r2SCAN+rVV10 gives monoclinic Ag2CuSnSe3S (No. 8) a plasma frequency ω_p of 2.26 eV, a root-mean-square Fermi velocity of 2.86 ×10⁵ m/s, a resistivity–mean free path product (ρλ) of 29.1 ×10⁻¹⁶ Ω m², a lowest free-carrier plasma energy of 2.14 eV, a maximum Drude plasma frequency of 2.40 eV and a figure of merit ρλ along the optimal transport axis of 25.5 ×10⁻¹⁶ Ω m².
r2SCAN gives tetragonal Li2SrNbF8 (No. 82) a Nb NQCC (absolute value) of 116 MHz and a position of the highest-frequency peak in the niobium NQR spectrum of 19.3 MHz.
r2SCAN predicts that Sc4HfRh5 (P4/mmm) has an absorption cross section per particle volume (C_abs/V) for a small sphere immersed in water, 400 to 700 nm of 21 μm²/μm³ and an absorption cross section per particle volume (C_abs/V) for a small sphere immersed in water, 700 to 1350 nm of 6.8 μm²/μm³.
r2SCAN gives tetragonal Zr3Mn2Cu (No. 123) an occupation n_4d per Zr atom of 3.3, a mean energy of the filled zirconium 4d states measured from the Fermi level of -1.90 eV, an occupation n_3d per Mn atom of 5.5, a mean energy of the filled manganese 3d states measured from the Fermi level of -2.85 eV, an occupation n_3d per Cu atom of 9.6 and a mean energy of the filled copper 3d states measured from the Fermi level of -3.47 eV.
r2SCAN+U gives cubic MgMo2O4 (No. 227) a linear pressure coefficient of E_g of 20.3 meV/GPa, a calculated V(dE_g/dV) of -3.19 eV, a logarithmic volume derivative of the magnetic moment of 0.37 and a hydrostatic bulk modulus of 158 GPa.
r2SCAN gives trigonal Zr2Pd3In (No. 164) a DOS(E_F) of 0.62 per eV per atom.
r2SCAN predicts that orthorhombic Na2H2P2O7 (No. 70) has a NN H–O separation of 1.19 Å, a NN P–O separation of 1.50 Å and a NN Na–O separation of 2.37 Å.
r2SCAN gives monoclinic ScHf5P6 (No. 12) a resistivity × MFP, worst axis of 14.8 ×10⁻¹⁶ Ω m².
r2SCAN shifted to the HSE06 gap gives rhombohedral RbCmO2 (No. 166) a real part of the refractive index at 589 nm with the electric field perpendicular to c of 2.04 and a refractive index at 589 nm for light polarized along c of 1.92.
HSE06 gives NaCd4SbP2 (R-3m) a calculated E_g (direct) of 0.26 eV and a calculated band-gap energy (incl. SOC) of 0.00 eV.
r2SCAN+U predicts that tetragonal Ba2CoRuO6 (No. 139) has a total magnetic moment per atom of 0.00 μ_B/atom.
r2SCAN gives tetragonal Y5Cu2Al (No. 140) an occupation n_4d per Y atom of 2.1, a mean energy of the filled yttrium 4d states measured from the Fermi level of -1.45 eV, an occupation n_3d per Cu atom of 9.7, a mean energy of the filled copper 3d states measured from the Fermi level of -3.32 eV, an occupation n_3p per Al atom of 2.6 and a mean energy of the filled aluminum 3p states measured from the Fermi level of -1.45 eV.
r2SCAN + SOC predicts that cubic WCo3 (No. 221) has a spin magnetization μ₀M of 0.26 T.
r2SCAN predicts that tetragonal TiIrPdAl (No. 119) (remark: metallic, and in good metals electrons carry most of the heat) has a B/G ratio of 2.59, a longitudinal wave speed c_L of 5.49 km/s, a v_t of 2.77 km/s, an average acoustic velocity of 3.11 km/s, a characteristic Debye temperature Θ of 380 K and a theoretical minimum κ_L of 1.0 W/mK.
r2SCAN predicts that cubic V6GaAs (No. 200) has an ε″ (interband, 3 eV) of 22 and an ε″ (interband, 5 eV) of 9.8.
r2SCAN gives monoclinic K6Ti2O7 (No. 14) a mean Bader charge on potassium atoms of 0.83 e, a mean Bader charge on titanium atoms of 2.14 e and a mean Bader charge on oxygen atoms of -1.33 e.